## cubic Mo (Im-3m, no. 229), In impurity on the (110) surface, surface: vicinal (5 4 -1), unreconstructed, step direction: [1-11], terrace width: 11.5 Å, line density: 1 In per 8.1 Å of step, site: step foot, top layer, substituting Mo
DFT-PBEsol results
remark: converged only to about 0.04 eV
work function change relative to the clean surface: 0.03 eV

## Ti-alloyed polar Pca2₁ ZrO2 with Ti on 6.25% of cation sites, (001)-oriented film at -3% epitaxial strain, biaxial, one Zr30Ti2O64 special quasirandom structure, uniform switching through the t-phase
r2SCAN+rVV10 results
remark: not checked against measurements
transition-state energy for polarization switching, relative to the initial polar state: 54.8 meV per formula unit
E_reversed − E_initial (dopants fixed in place): 2.6 meV per formula unit
Ps = ΔP/2 along the c axis: 65.5 μC cm⁻²

## zinc-blende Ge0.5Si0.5, Se_Ge center, ordered structure, +2 charge state, electron-phonon scattering neglected
r2SCAN + T-matrix and Boltzmann transport results
remark: this method missed its lab check on dopants that give free carriers; the real, disordered material conducts heat much less well
κL at 300 K with 1 × 10¹⁷ defects/cm³: 128 W m-1 K-1
κ_lat(300 K) at a defect concentration of 1×10¹⁸ cm⁻³: 127 W m-1 K-1
lattice thermal conductivity at 300 K for a defect concentration of 1 × 10¹⁹ cm⁻³: 123 W m-1 K-1
phononic thermal conductivity at 300 K with 1 × 10²⁰ defects per cubic centimeter: 95.3 W m-1 K-1
lattice thermal conductivity at 300 K for a defect concentration of 1 × 10²¹ cm⁻³: 42.4 W m-1 K-1

## InP
DFT-r2SCAN results
phonon cutoff frequency: 10.4 THz
directionally averaged slow transverse sound velocity: 2.57 km s⁻¹
speed of sound of the fast TA branch averaged over all directions: 3.00 km s⁻¹
orientation-averaged P-wave velocity VP: 5.02 km s⁻¹

## Al(CH3)Cl(ads) → Al(CH3)(ads) + Cl(ads) on Al-terminated Al3Ti(110)
RPBE//rev-vdW-DF2 results
transition-state energy relative to the adsorbed reactant: 0.21 eV

## Mg on Si's site in a stack of amorphous SiO2 between Mo(110) electrodes with 1.8 more O per nm², 3.2 Å from the electrode's outer plane at interface 1, in the amorphous SiO2, at a site bonded to 4 O, 8.9×10¹³ per cm²
DFT-PBEsol results
remark: one site in one model; includes another atom's leaving its site
electron transfer to the electrode from the defect (QTAIM/Bader), number of electrons: -1.15
Bader effective charge of the Mg atom (negative = electrons gained): 1.73 e

## gas-phase dissociative electron attachment e⁻ + In(NEtMe)3 → In(NEtMe)2 + NEtMe⁻
B2GP-PLYP-D3(BJ)//ωB97X-D3(BJ) results
remark: not checked against measurements
Eth (thermochemical, 0 K): 1.78 eV

## MoHCp adsorbed on Mo/Si-terminated tetragonal MoSi2(110)
r2SCAN+rVV10//rev-vdW-DF2 results
remark: the same calculation in rev-vdW-DF2 missed its lab check
formation energy w.r.t. Mo(s) + CH4(g) + H2(g): 4.50 eV

## Co(CO)4* fragmentation step giving Co(CO)3* + CO* on a CoSi(100) slab with an Co/Si mixed termination
harmonic transition-state theory on RPBE//rev-vdW-DF2 results
remark: it probably has a faster way to split; no saddle was found on the path; a reactant or product has no intact minimum
log10 of the reverse rate constant in s⁻¹ at 300 °C, per site at unit coverages: -1.4

## cubic NTi (Fm-3m, no. 225), H_i migration, in H2 at 1 bar, quantum tunnelling not included, treated as a dilute solid solution with no compound phases
PBEsol + harmonic transition-state theory on rescaled r2SCAN geometries and vibrations results
remark: not checked against measurements
log₁₀[Φ/(atoms m⁻¹ s⁻¹)] at 100 °C: -16.2
log₁₀[Φ/(atoms m⁻¹ s⁻¹)] at 400 °C: -0.4
log₁₀[Φ/(atoms m⁻¹ s⁻¹)] at 800 °C: 6.9

## tetragonal CNTi2 (I41/amd, no. 141), Si_C center, alloy with ordered site occupancies
optB86b-vdW on r2SCAN geometries results
remark: not checked against measurements
Si impurity formation energy, referenced to bulk Si and diamond: 4.33 eV

## melt-quenched amorphous InGaZnO4 (quench rate 3 K/ps), Zn atom (neighbours O at 1.95, 1.98, 1.98 and 1.99 Å; H at 1.94 Å; nearest metal Ga at 2.95 Å; 1.94 Å from the defect) at interstitial H (charge 0; as H on metal; nearest metals Zn at 1.8 Å, Zn at 1.9 Å, Ga at 2.5 Å, Zn at 2.8 Å and Ga at 3.2 Å)
DFT-r2SCAN results
remark: a learned potential made the glass; the structure isn't a minimum in HSE06; this form is never the stable one in HSE06
s-channel spin population in the atom's projector augmented-wave sphere: -0.006 electrons
p-electron spin moment of the atom within its PAW sphere: -0.001 electrons
d-projected spin population within the atomic PAW sphere: 0.057 electrons

## gas-phase dissociative ionization e⁻ + Sn(tBu)(NMe2)3 → Sn(NMe2)3 + tBu⁺ + 2 e⁻
PBE0-D3(BJ)//ωB97X-D3(BJ) results
remark: not checked against measurements
Eth (thermochemical, 0 K): 8.75 eV

## pristine Pt(111), one impact of a neutral 14.3 eV Xe atom, angle to normal: 45°, impact parameters: 1.17 Å and 1.94 Å (two top-layer Pt atoms), slab temperature: 0 K, depth origin: topmost host atom, positive downward
r2SCAN molecular dynamics results
remark: one trajectory, not a mean
distance from the projectile to the nearest atom at 84.3 fs: 2.00 Å
distance from the projectile to the nearest atom at 92.6 fs: 2.07 Å
distance from the projectile to the nearest atom at 134.2 fs: 2.65 Å
distance from the projectile to the nearest atom at 173.5 fs: 3.10 Å
distance from the projectile to the nearest atom at 232 fs: 3.92 Å
distance from the projectile to the nearest atom at 271.1 fs: 4.67 Å

## the product complex of the gas-phase ligand exchange PtF6 + AlH3 → PtHF5 + AlH2F, triplet
ωB97X-D3(BJ) results
d(Pt–F) for the bond broken by the reaction: 3.99 Å
Pt-F Mayer bond order (bond broken by the reaction): 0.00
d(Al–H) for the bond broken by the reaction: 4.26 Å
Al-H Mayer bond order (bond broken by the reaction): 0.00
Pt–H distance (bond formed in the reaction): 1.51 Å
Mayer bond order (MBO) of the Pt–H bond created during the reaction: 0.91

## TiCl4 adsorbed on bare Ge(111), with adatoms and rest atoms (2×2), coverage 0.60 per nm², reacted: split into TiCl3 (on Ge) and Cl (on Ge), 1 Ti-Cl bond opened
HSE06-D3//r2SCAN+rVV10 results
remark: the same calculation in r2SCAN+rVV10 missed its lab check; other products may be lower
reactive chemisorption energy, gas-phase reference (negative = exothermic): -1.45 eV

## amorphous In-Zn oxide (In:Zn = 1:1), In atom (bonded to 5 O; 3.86 Å from the defect) at interstitial H (charge -1; as a hydroxyl; nearest metals In at 2.7 Å, In at 2.7 Å, In at 2.9 Å, In at 3.1 Å and Zn at 3.1 Å)
DFT-r2SCAN results
remark: not checked against measurements; a learned potential made the glass; it may ionize in a larger cell; metals trap two of the electrons, and in HSE06 such forms are almost never as stable as charge +1; includes a lasting rearrangement of the glass; without the cell's charged background, about 0.2 eV higher per unit of positive charge; with the core hole its sign may differ
initial-state contribution to the In 1s binding energy shift from the average over In atoms in the defect-free film: 0.18 eV
initial-state chemical shift of the In 1s XPS binding energy from the same atom's defect-free value: 0.03 eV

## F interstitial in amorphous In-Ga-O (In:Ga = 2:1), fluoride site at q = -1, bond lengths F–Ga 2.04 Å, F–In 2.41 and 2.49 Å, Fermi level at the CBM, relative to ½F2
DFT-r2SCAN results
remark: a learned potential made the glass; not checked against measurements; one site in one model
defect formation energy, q = -1: -2.92 eV

## reaction Rh(acac)(cod)* + O* → Rh(CH3C(O)CHC(CH2)O)(cod)* + OH* on Rh(211), acac: acetylacetonate, cod: 1,5-cyclooctadiene
r2SCAN+rVV10//rev-vdW-DF2 results
remark: the same calculation in rev-vdW-DF2 missed its lab check; the slab's lower magnetic state isn't used
Ea relative to separately adsorbed reactants: 1.00 eV

## one Cr atom on free-standing graphene with a single C vacancy
RPBE on r2SCAN+rVV10 geometries results
remark: not checked against measurements; leaving the opening costs more
penetration barrier through the sheet from the landing site: 3.23 eV

## amorphous In-Ga-Zn oxide (In:Ga:Zn = 1:1:2), O atom (bonded to 2 Ga and 1 Zn at 1.83 to 2.00 Å), defect-free, quenched sample 1
HSE06 on r2SCAN geometries results
remark: such values missed their lab check; a learned potential made the glass
NQCC C_Q for ¹⁷O: 4.90 MHz

## W(110)/a-Al2O3/W(110) MIM structure with 6.2 added oxygen atoms per nm², W atom (bonded to 14 W at 2.71 to 3.20 Å; 4.4 Å into the electrode from the electrode's outer plane) in a stack
PBEsol ΔSCF on r2SCAN geometries results
remark: atoms' shifts narrowly missed their lab check; one small model of the interface; the stack has a lower, rebuilt form
binding energy of the tungsten 4f7/2 core level from the Fermi energy, calibrated using one experimental line: 31.16 eV
EB(W 4f) − mean EB(W 4f, electrode interior): 0.00 eV
W 4f core-level shift in the initial-state approximation, referenced to the mean line inside the electrode: 0.00 eV
final-state (screening) contribution to the W 4f binding-energy shift, referenced to the electrode-interior average: 0.00 eV

## fluorinated ZrO2(-111) (monoclinic, rearranged, with F) following O → 2 F substitution at 4.5 sites/nm², cell area 1.33 nm²
r2SCAN+rVV10 results
remark: a rebuilt layer, which a real surface needn't reach
ΔE_vac vs. the unmodified surface (referenced to the potential deep in the slab): -0.61 eV

## α-cristobalite SiO2(101) with 4.9 single silanols per nm², then modified (added HCl: 0.6 per nm²), recoil ejection of Cl from the surface, individual trajectory of chlorine recoiling perpendicularly outward from 1.59 Å below the slab's highest atom, initial kinetic energy 6.793 eV, 1 Cl–Si bond to the surface, 0 K, 1.63 nm² cell
r2SCAN molecular dynamics results
attractive force drawing Cl back to the surface after 8.79 fs: 3.29 eV/Å
attractive force drawing Cl back to the surface after 19.29 fs: 2.87 eV/Å
attractive force drawing Cl back to the surface after 31.29 fs: 2.12 eV/Å
attractive force drawing Cl back to the surface after 44.79 fs: 1.22 eV/Å
attractive force drawing Cl back to the surface after 61.29 fs: 0.79 eV/Å
attractive force drawing Cl back to the surface after 80.79 fs: 0.52 eV/Å